Simulation summary

crystal; system; theory; remark; result
interstitial H near the interface of amorphous HfO2 on amorphous Al2O3; 1.1 Å into the amorphous Al2O3 from interface 1, bonded to 1 O at charge +1, bonded to 1 Al + 1 Hf at charge -1; HSE06; "one site in one model; a metastable level; this method missed its lab check; includes rebonding"; "charge transition level above the a-HfO₂ VBM for 0 → -1, at the fixed geometry of the initial charge state 4.53 eV; energy gained by relaxing the defect in charge state -1 from the geometry of charge state 0 2.50 eV; charge transition level above the a-HfO₂ VBM for -1 → 0, at the fixed geometry of the initial charge state 0.16 eV; energy gained by relaxing the defect in charge state 0 from the geometry of charge state -1 1.87 eV; mass-weighted atomic displacement on charge capture or emission, ΔQ (0/-1) 5.6 amu^½ Å"
interstitial O atom in the vicinity of the a-HfO₂/a-SiO₂ interface; 3.4 Å from interface 2 in a-HfO₂, bonded to 2 O for q = +2 and to 4 Hf for q = -2; HSE06; "one site in one model; a metastable level; includes a wider rearrangement of the stack; the defect moves or rebonds away from this site; this method missed its lab check; includes rebonding"; "charge transition level above the a-HfO₂ VBM for -1 → -2, at the fixed geometry of the initial charge state 4.05 eV; energy gained by relaxing the defect in charge state -2 from the geometry of charge state -1 2.45 eV; charge transition level above the a-HfO₂ VBM for -2 → -1, at the fixed geometry of the initial charge state 0.25 eV; energy gained by relaxing the defect in charge state -1 from the geometry of charge state -2 1.35 eV; mass-weighted atomic displacement on charge capture or emission, ΔQ (-1/-2) 18.3 amu^½ Å"